Computed values

| compound | case | functional | remark | result |
|---|---|---|---|---|
| amorphous In-Ga mixed oxide with a molar In-to-Ga ratio of 1:1 | O atom (bonded to 1 In and 2 Ga; 2.58 Å from the defect) at an O vacancy holding two H (charge +2; as one H on metal and a hydroxyl; the missing O was bonded to 3 Ga; nearest metals Ga at 1.9 Å, Ga at 2.0 Å, Ga at 2.4 Å, In at 3.3 Å and Ga at 3.3 Å) | LAK on r2SCAN geometries | such values missed their lab check; a learned potential made the glass | nuclear quadrupole coupling constant C_Q of ¹⁷O 5.54 MHz |
| amorphous In-Ga-Zn-O (In:Ga:Zn = 3:1:1) | O atom (bonded to 2 In and 1 Zn; 2.84 Å from the defect) at interstitial H (charge -1; as a hydroxyl; nearest metals Zn at 2.5 Å, Ga at 2.7 Å, In at 2.7 Å, Zn at 2.7 Å and In at 2.9 Å) | HSE06 on r2SCAN geometries | such values missed their lab check; a learned potential made the glass; it may ionize in a larger cell; metals trap two of the electrons, and in HSE06 such forms are almost never as stable as charge +1 | nuclear quadrupole coupling constant C_Q of ¹⁷O 4.74 MHz |
| amorphous In-Zn mixed oxide with a molar In-to-Zn ratio of 2:1 | O atom (bonded to 3 In and 1 Zn; 3.65 Å from the defect) (the higher in coupling of 2 such) at interstitial H (charge -1; as a hydroxyl; nearest metals Zn at 2.5 Å, In at 2.5 Å, Zn at 2.5 Å, In at 2.9 Å and Zn at 3.1 Å) | r²SCAN | such values missed their lab check; a learned potential made the glass; it may ionize in a larger cell; metals trap two of the electrons, and in HSE06 such forms are almost never as stable as charge +1 | nuclear quadrupole coupling constant C_Q of ¹⁷O 1.98 MHz; electric field gradient asymmetry parameter 0.26 |
| amorphous In-Ga oxide (In:Ga = 2:1) | O atom (bonded to 3 In at 2.07 Å), defect-free, quenched sample 6 | LAK on r2SCAN geometries | such values missed their lab check; a learned potential made the glass | nuclear quadrupole coupling constant C_Q of ¹⁷O 5.40 MHz |